At the DFT-PBEsol level, the (110) surface plane of monoclinic Ag2 Br4 Pb1 [C2/m, #12] (film 12.7 angstroms in thickness) shows a surface energy of 0.16 J/m2. At the DFT-PBEsol level, Li incorporated on the Ag sublattice (Li_{Ag}) in tetragonal Ag2 Nb1 Pd9 [P4/mmm, #123] (on 1 of 4 sublattice sites) shows an energy of substitution of -0.79 eV. At the rVV10 level, tetragonal Nb1 Se1 Ti1 [P4/nmm, #129] shows a C33 of 62.19 GPa, a C44 of 22.02 GPa and a Hill-averaged Poisson ratio of 0.254. According to r2SCAN+rVV10, Sb incorporated on the Pd sublattice (Sb_{Pd}) in MoSi2-type Ti2Pd (on 1 of 9 sublattice sites) has an energy of substitution of 0.58 eV. According to DFT (r2SCAN), Mn incorporated on the Mo sublattice (Mn_{Mo}) in cubic Mo1 Nb3 [Fm-3m, #225] (on 1 of 8 sublattice sites) has a length of lattice vector a of 6.492 Å, an average nearest-neighbor distance at the 8-coordinate dopant site of 2.769 Å and a lattice volume change on a per-atom basis of -0.871 %. According to SCAN+rVV10, the (110) surface of Au4Al3 [I4/mmm] (7.3 Å film) (remark: doubtful: it includes the strain energy of another functional's geometry) has a surface energy of 0.99 J/m2. According to MACE-MPA-0 (machine-learned potential), neutral C in an interstitial position (C_{i}) in monoclinic N7 Nb3 Ti4 [C2/m, #12] (supercell size: 42 atoms, reference: pure elements) has a defect formation enthalpy ΔHf of 4.03 eV. According to r2SCAN+D3(BJ)-ATM, the neutral K vacancy (V_{K}) (site 1 of 2) in tetragonal K2 Nb1 O6 Ti1 [P4mm, #99] (supercell size: 30 atoms, reference: pure elements) (remark: doubtful: it includes the strain energy of another functional's geometry) has a defect formation enthalpy ΔHf of 5.23 eV. At the hybrid DFT (HSE06) level, the (010) surface plane of orthorhombic Ag1 Br4 H2 Rb1 [I222, #23] (film 12.1 angstroms in thickness) shows a film thickness (nucleus to nucleus) of 11.04 Å and a closest atom–atom distance of 1.509 Å. At the DFT-PBEsol level, the (101) surface plane of tetragonal Pb1 Yb1 [P4/mmm, #123] (film 8.3 angstroms in thickness) shows a work function of 3.60 eV. At the DFT (r2SCAN) level, monoclinic Cd5 Hg2 S4 Se6 Zn3 [Cm, #8] shows a directionally averaged hole effective mass (harmonic mean) of 0.270 m_e and an energy of mixing ΔE_mix (reference states: HgZn4S2Se3 and HgCd4S2Se3, both in space group R3m) of 9.408 meV per atom. According to DFT (r2SCAN), triclinic Os1 Te4 W2 [P-1, #2] has an E_form of -0.15 eV per atom.